Computed values

r2SCAN ΔSCF on r2SCAN+rVV10 geometries run on clean, distorted cubic TaN(100) surface, C atom (in C2H3O; bonded to O and C, and to Ta of the surface) of reacted acetic acid (split into C2H3O (on Ta) and OH (on Ta)), adsorbed at an areal density of 0.65/nm² (remark: its lab check passed, but had no case like this; the thin slab distorts; the surface is metastable, as it has a lower form; the slab is probably too thin, so it may be 0.4 eV off; other products may be lower) finished: core-level C 1s binding energy (from the Fermi level, calibrated to one measured line) = 284.43 eV
r2SCAN ΔSCF on r2SCAN+rVV10 geometries run on pristine Rh(111), C atom (bonded to 3 H and C; C-C 1.51 Å) of intact adsorbed acetylacetone (enol), adsorbed at an areal density of 1.01/nm² (remark: its lab check passed, but had no case like this) finished: core-level C 1s binding energy (from the Fermi level, calibrated to one measured line) = 284.27 eV
PBEsol ΔSCF on r2SCAN+rVV10 geometries run on dried amorphous SiO2 substrate with exposed, strained silicon sites and 1.4 × 10¹⁴ free OH groups per cm², C atom (bonded to 3 H and C; 2.8 Å above the adsorbate-free surface's top heavy atom) of intact adsorbed SiMe3(NEt2), adsorbed at an areal density of 0.69/nm² (remark: its lab check passed, but had no case like this; one small patch, and a learned potential made the glass; the surface is metastable, as it has a lower form) finished: core-level C 1s binding energy (from the vacuum level of the adsorbate-free surface, calibrated to one measured line) = 291.37 eV
RPBE ΔSCF on r2SCAN+rVV10 geometries run on pristine Mo(110), C atom (in CH3; bonded to 3 H, and to 3 Mo of the surface) of reacted HfCp2Me2 (split into C11H13Hf (on Mo) and CH3 (on Mo)), adsorbed at an areal density of 0.89/nm² (remark: its lab check passed, but had no case like this; other products may be lower) finished: core-level C 1s binding energy (from the Fermi level, calibrated to one measured line) = 284.34 eV
r2SCAN ΔSCF on r2SCAN+rVV10 geometries run on non-crystalline Al2O3 carrying 7.2 OH per nm² of surface, C atom (bonded to 3 F and C; one of 2 alike) of intact adsorbed hexafluoroacetylacetone (enol), adsorbed at an areal density of 0.90/nm² (remark: its lab check passed, but had no case like this; one small patch, and a learned potential made the glass; the surface is metastable, as it has a lower form; less sure, as electrons probably drifted into a level that the hole pulls down) finished: core-level C 1s binding energy (from the vacuum level of the adsorbate-free surface, calibrated to one measured line) = 297.95 eV
PBEsol ΔSCF on r2SCAN+rVV10 geometries run on Ru(0001), with a full layer of H in fcc hollows, C atom (bonded to O, and to Ru of the surface) of intact adsorbed CO, coverage 0.99 per nm² finished: core-level C 1s binding energy (from the Fermi level, calibrated to one measured line) = 286.07 eV
r2SCAN ΔSCF on r2SCAN+rVV10 geometries run on bare TiN (100) substrate, C atom (bonded to 3 H and Al) of intact adsorbed AlMe3, adsorbed at an areal density of 0.86/nm² (remark: its lab check passed, but had no case like this; the hole is probably overscreened in this small cell) finished: core-level C 1s binding energy (from the Fermi level, calibrated to one measured line) = 284.39 eV
HSE06 ΔSCF on r2SCAN+rVV10 geometries run on β-Si3N4(0001) with 6.0 NH2 and 6.0 NH per nm², C atom (in C7H9Ru; bonded to H, 2 C and Ru; one of 4 alike) of the adsorbed product of the step N-H* + Ru(EtCp)2 → N-Ru(EtCp)* + EtCpH, coverage 0.67 per nm² (remark: its lab check passed, but had no case like this; the product may have lower forms) finished: core-level C 1s binding energy (from the vacuum level of the adsorbate-free surface, calibrated to one measured line) = 288.77 eV
PBEsol ΔSCF on r2SCAN+rVV10 geometries run on bare RuAl (110) substrate, C atom (in C4H11NSi; bonded to 3 H and C; C-C 1.52 Å) of reacted SiH3(NEt2) (split into C4H11NSi (on Al and Ru) and 2 × H (on Ru)), adsorbed at an areal density of 1.00/nm² (remark: its lab check passed, but had no case like this; other products may be lower; the hole is probably overscreened in this small cell; a charge-transfer final state, so the main line may lie higher) finished: core-level C 1s binding energy (from the Fermi level, calibrated to one measured line) = 285.27 eV
r2SCAN ΔSCF on r2SCAN+rVV10 geometries run on pristine Ir(111), C atom (in CO; bonded to O, and to Ir of the surface) of reacted COS (split into CO (on Ir) and S (on Ir)), adsorbed at an areal density of 0.98/nm² (remark: its lab check passed, but had no case like this; other products may be lower) finished: core-level C 1s binding energy (from the Fermi level, calibrated to one measured line) = 286.13 eV
HSE06 ΔSCF on r2SCAN+rVV10 geometries run on bare amorphous InGaZnO4 substrate, C atom (bonded to H, O and 2 C) of intact adsorbed AlMe2(OiPr), adsorbed at an areal density of 0.86/nm² (remark: its lab check passed, but had no case like this; one small patch, and a learned potential made the glass) finished: core-level C 1s binding energy (from the vacuum level of the adsorbate-free surface, calibrated to one measured line) = 292.12 eV
r2SCAN ΔSCF on r2SCAN+rVV10 geometries run on 4H-SiC(0001) surface with each topmost Si atom capped by one H atom, C atom (in CHF2; bonded to H and 2 F, and to Si of the surface) of reacted CF2 (turned into CHF2 (with H from the slab, on Si)), adsorbed at an areal density of 1.02/nm² (remark: other products may be lower) finished: core-level C 1s binding energy (from the vacuum level of the adsorbate-free surface, calibrated to one measured line) = 293.44 eV, core-level C 1s binding-energy shift (relative to the substrate's own line) = 5.47 eV, initial-state part of the C 1s shift (relative to the substrate's own line) = 3.96 eV, final-state (screening) part of the C 1s shift (relative to the substrate's own line) = 1.51 eV
PBEsol ΔSCF on r2SCAN+rVV10 geometries run on hydroxylated monoclinic ZrO2(-111), with 4.5 bridging OH per nm², C atom (in C5H9O2; bonded to 2 O and C) of reacted tBuCOOH (split into C5H9O2 (on Zr) and H (on O)), coverage 0.75 per nm² (remark: its lab check passed, but had no case like this; other products may be lower; less sure, as electrons probably drifted into a level that the hole pulls down) finished: core-level C 1s binding energy (from the vacuum level of the adsorbate-free surface, calibrated to one measured line) = 292.95 eV
RPBE ΔSCF on r2SCAN+rVV10 geometries run on gaseous chlorodimethylgallium (GaMe2Cl), C atom (bonded to 3 H and Ga; one of 2 alike), in the isolated-molecule limit (remark: its lab check passed, but lacked some of these elements) finished: core-level C 1s binding energy (from the vacuum level, calibrated to one measured line) = 290.19 eV, core-level C 1s binding-energy shift (relative to C bonded to 4 H in gaseous CH4) = -0.65 eV
PBEsol ΔSCF on r2SCAN+rVV10 geometries run on pristine Pt(111), C atom (in C9H9O3Ru; bonded to 2 H and C, and to Pt of the surface) of the adsorbed product of the step Ru(dmbd)(CO)3 → C9H9O3Ru* + H* (Ru(dmbd)(CO)3 dissociates at a C-H bond of one of the diene's methyls; dmbd = 2,3-dimethylbutadiene), adsorbed at an areal density of 0.94/nm² (remark: its lab check passed, but had no case like this; the program warned about the relaxation's electronic state; the product may have lower forms) finished: core-level C 1s binding energy (from the Fermi level, calibrated to one measured line) = 283.70 eV
PBEsol ΔSCF on r2SCAN+rVV10 geometries run on clean NiSi(010) slab (Miller indices referred to the Pnma cell with b shortest), C atom (bonded to O, and to Ni of the surface) of intact adsorbed CO, adsorbed at an areal density of 0.89/nm² (remark: its lab check passed, but had no case like this; the thin slab distorts; the surface is metastable, as it has a lower form) finished: core-level C 1s binding energy (from the Fermi level, calibrated to one measured line) = 286.24 eV
HSE06 ΔSCF on r2SCAN+rVV10 geometries run on gaseous bis(cyclopentadienyl)dihydridotungsten (WCp2H2), C atom (bonded to H, 2 C and W; one of 10 alike), in the isolated-molecule limit (remark: its lab check passed, but lacked some of these elements) finished: core-level C 1s binding energy (from the vacuum level, calibrated to one measured line) = 290.26 eV, core-level C 1s binding-energy shift (relative to C bonded to 4 H in gaseous CH4) = -0.58 eV
PBEsol ΔSCF on r2SCAN+rVV10 geometries run on hydroxylated monoclinic HfO2 (-111) facet with 2.3 terminal OH and 2.3 μ-OH groups per nm², C atom (in C7H9Ru; bonded to 3 H and C) of the adsorbed product of the step O-H* + Ru(EtCp)2 → O-Ru(EtCp)* + EtCpH, adsorbed at an areal density of 0.76/nm² (remark: its lab check passed, but had no case like this; the product may have lower forms) finished: core-level C 1s binding energy (from the vacuum level of the adsorbate-free surface, calibrated to one measured line) = 289.80 eV
HSE06 ΔSCF on r2SCAN+rVV10 geometries run on chlorine-passivated Si(100)-2×1 surface with a single Cl on every dimer atom, C atom (bonded to H, C and N; one of 2 alike) of intact adsorbed imidazole, adsorbed at an areal density of 0.85/nm² (remark: a bond of the surface opens; less sure, as electrons probably drifted into a level that the hole pulls down) finished: core-level C 1s binding energy (from the vacuum level of the adsorbate-free surface, calibrated to one measured line) = 291.89 eV
PBEsol ΔSCF on r2SCAN+rVV10 geometries run on bare Si0.5Ge0.5(100) slab with surface dimers buckled in a p(2 × 2) pattern, C atom (bonded to 3 H and C) of intact adsorbed acetic acid, adsorbed at an areal density of 0.82/nm² (remark: one random arrangement of the alloy; less sure, as electrons probably drifted into a level that the hole pulls down) finished: core-level C 1s binding energy (from the vacuum level of the adsorbate-free surface, calibrated to one measured line) = 291.21 eV
PBEsol ΔSCF on r2SCAN+rVV10 geometries run on gaseous N,N'-dimethyl-2,4-pentanediimine (enamine) (Hnacnac), C atom (bonded to 3 H and N; C-N 1.45 Å), isolated molecule finished: core-level C 1s binding energy (from the vacuum level, calibrated to one measured line) = 290.67 eV, core-level C 1s binding-energy shift (relative to C bonded to 4 H in gaseous CH4) = -0.17 eV
r2SCAN ΔSCF on r2SCAN+rVV10 geometries run on gaseous tricarbonyl(1,3-cyclohexadiene)ruthenium (Ru(chd)(CO)3), C atom (bonded to H, 2 C and Ru; C-C 1.41 to 1.43 Å, C-Ru 2.19 Å; one of 2 alike), in the isolated-molecule limit (remark: its lab check passed, but lacked some of these elements) finished: core-level C 1s binding energy (from the vacuum level, calibrated to one measured line) = 290.91 eV, core-level C 1s binding-energy shift (relative to C bonded to 4 H in gaseous CH4) = 0.06 eV, initial-state part of the C 1s shift (relative to C bonded to 4 H in gaseous CH4) = 1.75 eV, final-state (screening) part of the C 1s shift (relative to C bonded to 4 H in gaseous CH4) = -1.69 eV
HSE06 ΔSCF on r2SCAN+rVV10 geometries run on hydroxylated (001) face of anatase-phase TiO2 bearing 4.7 terminal OH groups per square nanometer, C atom (bonded to 2 H, C and S) of intact adsorbed EtSH, adsorbed at an areal density of 0.78/nm² (remark: its lab check passed, but had no case like this; the real surface's full reconstruction is left out) finished: core-level C 1s binding energy (from the vacuum level of the adsorbate-free surface, calibrated to one measured line) = 290.95 eV
RPBE ΔSCF on r2SCAN+rVV10 geometries run on gaseous tetrakis(ethylmethylamido)tin (Sn(NEtMe)4), C atom (bonded to 3 H and C; one of 4 alike), in the isolated-molecule limit finished: core-level C 1s binding energy (from the vacuum level, calibrated to one measured line) = 290.01 eV, core-level C 1s binding-energy shift (relative to C bonded to 4 H in gaseous CH4) = -0.83 eV